Calculated properties

formula  symmetry  system  theory  remark  formation energy [eV]
Ni3Au2CuSn6  P-3m1, trigonal  neutral V_Au center, 36-atom supercell, referenced to the pure elements  DFT-r2SCAN  -  1.16
BaAu2GaAl  I-4m2, tetragonal  neutral H_i center, 25-atom supercell, referenced to the pure elements  DFT-PBEsol  -  -0.20
Ca2Cu7Al3  P2/m, monoclinic  neutral V_Ca center, 24-atom supercell, referenced to the pure elements  DFT-HSE06  doubtful: it includes the strain energy of another functional's geometry  2.82
PdAuAg6  P-6m2, hexagonal  neutral V_Ag center (site 2 of 2), 24-atom supercell, referenced to the pure elements  DFT-PBEsol  -  1.19
titanium disulfide  I4/m, tetragonal  neutral V_Ti center, S-rich case, periodic cell with 36 atoms  vdW-DF  doubtful: it includes the strain energy of another functional's geometry  1.52
La2Ir3PtSn4  P-4m2, tetragonal  neutral V_La center, 30-atom supercell, referenced to the pure elements  DFT-PBEsol  -  4.38
In6AlSb7  I-4m2, tetragonal  neutral V_Sb center (site 1 of 4), 28-atom supercell, referenced to the pure elements  DFT-PBEsol  -  1.85
Sn2WMo2S10  P1  neutral S vacancy (site 3 of 6), 30-atom cell, from the pure elements  DFT (LDA)  doubtful: it includes the strain energy of another functional's geometry  1.65
Bi5S7  C2/m  neutral S vacancy (site 3 of 4), 36-atom cell, S-rich  BEEF-vdW  doubtful: it includes the strain energy of another functional's geometry  1.16
Fe5Al3  Im-3m  neutral Fe-on-Al antisite, 32-atom cell, Al-rich  BEEF-vdW  doubtful: it includes the strain energy of another functional's geometry  0.93
AgNi2AsO6  R3, rhombohedral  neutral As_i center, 40-atom supercell, referenced to the pure elements  DFT-r2SCAN  doubtful: two programs disagree under PBEsol  -1.50
HfIr6Si4  P-6m2  neutral Hf-on-Ir antisite (11-fold site), 33-atom cell, from the pure elements  vdW-DF-cx  doubtful: it includes the strain energy of another functional's geometry  0.14
Pd5AgZn4  P4/mmm, tetragonal  neutral V_Zn center (site 2 of 2), 40-atom supercell, referenced to the pure elements  r2SCAN+SOC  doubtful: it includes the strain energy of another functional's geometry  1.82
Mg3La3AuIn2  P31m, trigonal  neutral V_La center, 27-atom supercell, referenced to the pure elements  DFT-r2SCAN  -  3.21
In5Ga2P5As2  Imm2, orthorhombic  neutral V_In center (site 4 of 5), 28-atom supercell, referenced to the pure elements  LAK  doubtful: it includes the strain energy of another functional's geometry  4.92
AgCd2GaS2Se2  Pm, monoclinic  neutral V_Cd center (site 2 of 2), 32-atom supercell, referenced to the pure elements  DFT (LDA)  doubtful: it includes the strain energy of another functional's geometry  2.30